Calculated properties

SnScSbS$_{4}$ in I$\bar{4}$m2 / DFT-PBE / crystal density 4.111 g cm⁻³ / average nearest-neighbor distance 2.654 angstrom / a-axis lattice constant 5.502 angstrom / lattice parameter c 11.04 angstrom / mean distance between the scandium site and the 6 closest atoms 2.693 angstrom
NaGaSeTe in P4/mmm / DFT-PBE / crystal density 5.006 g cm⁻³ / average nearest-neighbor distance 2.866 angstrom / a-axis lattice constant 4.162 angstrom / lattice parameter c 5.731 angstrom / mean distance between the sodium site and the 6 closest atoms 2.917 angstrom
AlGa3P4 in P-43m / DFT-PBEsol / crystal density 3.702 g cm⁻³ / average nearest-neighbor distance 2.358 angstrom / a-axis lattice constant 5.446 angstrom / mean distance between the phosphorus site and the 4 closest atoms 2.358 angstrom
Nb$_{2}$SeS in P$\bar{6}$m2 / DFT-PBEsol / crystal density 7.627 g cm⁻³ / average nearest-neighbor distance 2.525 angstrom / a-axis lattice constant 3.309 angstrom / lattice parameter c 6.816 angstrom / mean distance between the niobium site and the 6 closest atoms 2.561 angstrom
AuIn$_{3}$PAs$_{3}$ in Amm2 / DFT-PBE / crystal density 5.975 g cm⁻³ / average nearest-neighbor distance 2.562 angstrom / a-axis lattice constant 4.259 angstrom / unit cell dimension b 8.512 angstrom / lattice parameter c 12.22 angstrom / mean distance between the gold site and the 4 closest atoms 2.543 angstrom
WMoTe$_{4}$ in P$\bar{3}$m1 / rev-vdW-DF2 / crystal density 8.605 g cm⁻³ / average nearest-neighbor distance 2.734 angstrom / a-axis lattice constant 3.535 angstrom / lattice parameter c 28.18 angstrom / mean distance between the tellurium site and the 3 closest atoms 2.734 angstrom
Fe$_{2}$Ru$_{2}$Ni in I4mm / DFT-PBEsol / crystal density 10.38 g cm⁻³ / average nearest-neighbor distance 2.521 angstrom / a-axis lattice constant 2.589 angstrom / lattice parameter c 17.78 angstrom / mean distance between the ruthenium site and the 14 closest atoms 2.738 angstrom
YGaSn in P-62m / DFT-PBEsol / crystal density 6.807 g cm⁻³ / average nearest-neighbor distance 2.769 angstrom / a-axis lattice constant 7.471 angstrom / lattice parameter c 4.199 angstrom / mean distance between the tin site and the 4 closest atoms 2.838 angstrom